DFT results

r2SCAN+rVV10 with HSE06 band edges gives the tantalum disulfide (0001) (P6<sub>3</sub>/mmc)/lanthanum yttrium oxide (110) (Pnma) interface, lattice match 2 (remark: this method failed a lab check: a barrier's change between two metals on one substrate) an electron injection barrier of 5.54 eV and a hole injection barrier of 0.816 eV.

r2SCAN with HSE06 band edges gives a film of Os<sub>3</sub>Mo on amorphous hafnium oxide (remark: a learned potential made the glass; doubtful) a hole injection barrier of 3.66 eV.

r2SCAN+rVV10 with HSE06 band edges gives a lithium iodide (100) (Fm-3m)/InGaO<sub>3</sub>(11-20) (P6<sub>3</sub>/mmc) heterostructure a hole barrier from LiI into InGaO<sub>3</sub> of 1.34 eV and an electron barrier from InGaO<sub>3</sub> into LiI of 3.01 eV.

r2SCAN+rVV10 predicts that a zirconium diselenide (0001) (P-3m1)/indium fluoride (0001) (R-3c) stack has an interfacial work of separation of 0.267 J m⁻², a minimum interfacial distance of 2.88 angstrom and an interface dipole (ID) of -0.386 eV.

r2SCAN+rVV10 predicts that a chromium monoboride (111) (Cmcm)/vanadium monoboride (111) (Cmcm) stack has an interfacial work of separation of 7.12 J m⁻², a minimum interfacial distance of 1.78 angstrom and a ΔΦ (CrB relative to VB) of 0.395 eV.

r2SCAN+rVV10 gives a zinc oxide (11-20) (P6<sub>3</sub>mc)/lithium bromide (100) (Fm-3m) stack an interfacial work of separation of 1.22 J m⁻², a minimum interfacial distance of 1.90 angstrom and an interface dipole (ID) of 0.0578 eV.

r2SCAN+rVV10 with HSE06 band edges gives Pnma Ca2Ge(100) on Pnnm RuSb2(110) a hole barrier from Ca<sub>2</sub>Ge into RuSb<sub>2</sub> of 0.378 eV and an electron barrier from RuSb<sub>2</sub> into Ca<sub>2</sub>Ge of 0.551 eV.

r2SCAN+rVV10 predicts that a ditantalum silicide (101) (I4/mcm)/PdP<sub>2</sub>O<sub>6</sub>(210) (Pmna) stack (remark: this method failed a lab check: work of separation) has an interfacial work of separation of 2.58 J m⁻².

r2SCAN+rVV10 predicts that CuZn(110) on Sr-ended SrHfO3(101) (orthorhombic perovskite structure) has an equilibrium interfacial distance d<sub>0</sub> of 2.57 angstrom.

r2SCAN+rVV10 gives a HZO(001) (P-1) [baddeleyite (001)]/yttrium tantalate (001) (P2/c) stack an interfacial work of separation of 2.87 J m⁻², a minimum interfacial distance of 2.18 angstrom and an interface dipole (ID) of -0.0253 eV.

r2SCAN+rVV10 predicts that a ruthenium diarsenide (010) (Pnnm)/silicon(110) (Fd-3m) stack, lattice match 3 has an interfacial work of separation of 2.57 J m⁻², a minimum interfacial distance of 2.36 angstrom and an interface dipole (ID) of -0.280 eV.

HSE06 with r2SCAN's spin-orbit shift predicts that monolayer lanthanum oxychloride stacked on monolayer bismuth telluroiodide has a calculated band gap of BiTeI of 1.17 eV and a calculated band gap of LaOCl of 5.90 eV.